Calculations on InAlP2 in P3m1 (-4.5% biaxial strain in the (0001) plane, other dimensions held) with MACE-MPA-0 (machine-learned potential) yield an energy difference ΔE with respect to the unstrained lattice of 64.60 meV/atom and an average in-plane normal stress (+ tensile, − compressive) of -10.59 GPa.
Calculations on PdTe2 in P-3m1 (-0.8% biaxial strain in the (0001) plane) with SevenNet-0 (machine-learned potential) yield an energy difference ΔE with respect to the unstrained lattice of 0.519 meV/atom and an average in-plane normal stress (+ tensile, − compressive) of -0.400 GPa.